Calculated properties

We ran PBEsol on HSE06 geometries on the H–Ca complex (H_i–Ca_Al) in sapphire (alumina) (charge -1, spin 1/2, about C1 symmetry, nucleus: O with 4 Al at 1.86 to 1.98 Å and 1 H at 2.06 Å, 2.06 Å from the atom with the most spin, the higher in isotropic coupling's size of 2 such) (remark: this charge is never the stable one) and found that its isotropic hyperfine interaction with the oxygen-17 nucleus is -35.1 MHz, its ¹⁷O anisotropic HFCC A_aniso (A∥ = A_iso + 2A_aniso) is -8.76 MHz, its ¹⁷O CQ is 2.08 MHz and its Voronoi atomic spin population ρ is 0.051 electrons.

We ran HSE06 on r2SCAN+rVV10 geometries on cubic zinc-blende GaN with 16.7% of the cations substituted by Be and 16.7% by Ti (σ = 0, single SQS configuration, Ga32Be8Ti8N48) (remark: not checked against measurements) and found that its relative energy (wurtzite phase = 0) is 10.5 meV per formula unit.

When an O atom (bonded to 3 Ga; 3.73 Å from the defect) at interstitial H (charge -1; as a hydroxyl; nearest metals Ga at 2.3 Å, Ga at 2.5 Å, Ga at 2.6 Å, Zn at 2.7 Å and Ga at 2.9 Å) in amorphous ternary oxide containing gallium and zinc in a mole ratio of 5 to 1 is calculated with HSE06 on r2SCAN geometries (remark: such values missed their lab check; a learned potential made the glass; metals trap two of the electrons), the C_Q (e²qQ/h) of ¹⁷O is 5.74 MHz.

We ran r2SCAN + T-matrix on O-site C (CO) in β-gallium oxide (O site with CN = 3 (two neighbors are tetrahedral Ga), charge 0, C off-center after relaxation) (remark: not checked against measurements) and found that its f_res,min from the phonon scattering phase shifts, sharp or broad resonance is 5.8 THz.

We ran harmonic transition-state theory on RPBE//rev-vdW-DF2 on HCOOH* dissociation to COOH* + H* on PF3/Ru(0001) with 2.9 PF3 species/nm² (in-plane cell area 1.02 nm²) (remark: any barrier to entering the layer is left out) and found that its log10 of the reactive sticking coefficient at 300 °C, neglecting site blocking by the layer is -8.2.

When substitutional Mn on the Si site at the 30° Shockley partial dislocation in silicon (space group Fd-3m) (Burgers vector 1/6⟨112⟩, line along ⟨110⟩, glide plane (111), core structure: glide set, with its core atoms paired along the line, one defect per 15.4 Å of line) is calculated with DFT-r2SCAN (remark: this method missed its lab check), the segregation energy from the bulk (charge state 0) to the dislocation core (charge state -1), Fermi level at mid-gap, sign chosen so that positive means attraction is 0.94 eV, the binding energy to the dislocation in charge state 0 (positive = attractive) is 0.90 eV and the binding energy to the dislocation in charge state -1 (positive = attractive) is 1.06 eV.

We ran RPBE on r2SCAN geometries on vacancy-assisted Pt migration in iridium oxide (space group P42/mnm) (occupying the Ir lattice site, associated with a missing Ir atom) (remark: not checked against measurements; a structure wasn't relaxed in its final electronic state; activation energies built on it missed their lab check) and found that its migration barrier in all three dimensions is 4.05 eV and its highest transition-state energy among the impurity hops, referenced to the ground-state impurity–vacancy complex is 3.24 eV.

When a Zn atom (bonded to 4 O at 1.87 to 1.98 Å) in amorphous In-Ga-Zn oxide (In:Ga:Zn = 3:1:1) (defect-free, quenched sample 8) is calculated with LAK on r2SCAN geometries (remark: such values missed their lab check; a learned potential made the glass), the ⁶⁷Zn quadrupolar coupling constant C_Q is -14.9 MHz.

When the reaction OH* + tBuOH → OtBu* + H2O (surface group's replacement) on hydroxylated m-HfO2(-111) with 2.3 terminal and 2.3 bridging OH per nm² (in-plane supercell area of 1.31 nm²) is calculated with r2SCAN+rVV10, the d(Hf–O) of the new bond in the product is 1.97 angstrom.

When SiHCl3 on a fluorinated rutile TiO2(110) slab with 5.2 terminal and 5.2 bridging F per square nanometre (coverage 0.87 per nm², reacted: split into SiCl3 (on O) and H (on O), 1 Si-H bond opened) is calculated with r2SCAN+rVV10 (remark: not checked against measurements; electrons probably enter the slab's conduction band, so it's sensitive to the cell and method; depends on the slab's thickness; the surface is metastable, as it has a lower form; other products may be lower), the reactive adsorption energy from the gas (negative if exothermic) is -1.85 eV.

We ran DFT-PBEsol on an ordered alloy formed by replacing 1 out of every 16 Cu atoms with Hf in copper (space group Fm-3m) (charge-neutral Cu15Hf supercell (Im-3m)) and found that its average lattice parameter a referred to the host unit cell is 3.629 angstrom.

When a surface Pd atom (bonded to 9 Pd, and to O of the adsorbate; level with the adsorbate-free surface's top heavy atom) beside intact adsorbed Mo(CO)6 on bare Pd(111) (coverage 0.95 per nm²) is calculated with r2SCAN+rVV10 (remark: at best metastable, as a reacted form is lower), the min. Pd-Pd bond distance is 2.67 angstrom, the d_max(Pd–Pd) is 2.87 angstrom and the surface–adsorbate Pd–O bond length is 2.34 angstrom.